DFT results

An O atom (bonded to 3 In and 1 Ga; to 2 In and 1 Ga without the defect; 2.82 Å from the defect) at interstitial H (charge -1; as a hydroxyl; nearest metals Ga at 2.4 Å, In at 2.4 Å, Zn at 2.6 Å, In at 2.8 Å and In at 3.1 Å) in amorphous multicomponent oxide with In, Ga and Zn cations in a mole ratio of 10:1:1 was studied in r2SCAN (remark: not checked against measurements; a learned potential made the glass; metals trap two of the electrons, and in HSE06 such forms are almost never as stable as charge +1; includes a lasting rearrangement of the glass; without the cell's charged background, about 0.2 eV higher per unit of positive charge; with the core hole its sign may differ), where its ΔEB(O 1s, initial state) with respect to the pristine-film O average equals 0.29 eV and its initial-state oxygen 1s core-electron binding energy minus that of the same atom without the defect equals 0.12 eV.
Within r2SCAN, an O atom (bonded to 3 In and 1 Ga; 3.05 Å from the defect) at an O vacancy holding one H (charge +1; as H on metal; the missing O was bonded to 1 In, 1 Ga and 1 Zn; nearest metals Ga at 1.8 Å, In at 2.3 Å, Zn at 2.6 Å, Ga at 3.3 Å and Zn at 3.5 Å) in amorphous multicomponent oxide with In, Ga and Zn cations in a mole ratio of 2:1:1 (remark: not checked against measurements; a learned potential made the glass; without the cell's charged background, about 0.2 eV higher per unit of positive charge; with the core hole its sign may differ) is found to have a ΔEB(O 1s, initial state) with respect to the pristine-film O average of 0.10 eV and an initial-state oxygen 1s core-electron binding energy minus that of the same atom without the defect of 0.05 eV.
Within r2SCAN, an O atom (bonded to 2 In, 1 Ga and 1 Zn; 3.16 Å from the defect) at an O vacancy (charge 0; the missing O was bonded to 3 In and 1 Ga; nearest metals In at 1.9 Å, In at 2.0 Å, In at 2.5 Å, Ga at 2.5 Å and Ga at 2.9 Å) in InGaZnO4 in the amorphous state (remark: not checked against measurements; a learned potential made the glass; with the core hole its sign may differ) is found to have a ΔEB(O 1s, initial state) with respect to the pristine-film O average of 0.69 eV and an initial-state oxygen 1s core-electron binding energy minus that of the same atom without the defect of 0.16 eV.
An O atom (bonded to 4 Zn; 3.21 Å from the defect) at an O vacancy holding one H (charge +1; as H on metal; the missing O was bonded to 2 In and 2 Zn; nearest metals In at 2.1 Å, Zn at 2.2 Å, In at 2.5 Å, Zn at 2.7 Å and Zn at 2.7 Å) in amorphous oxide of In and Zn in the atomic ratio 1:3 was studied in r2SCAN (remark: not checked against measurements; a learned potential made the glass; without the cell's charged background, about 0.2 eV higher per unit of positive charge; with the core hole its sign may differ), where its ΔEB(O 1s, initial state) with respect to the pristine-film O average equals -0.13 eV and its initial-state oxygen 1s core-electron binding energy minus that of the same atom without the defect equals 0.17 eV.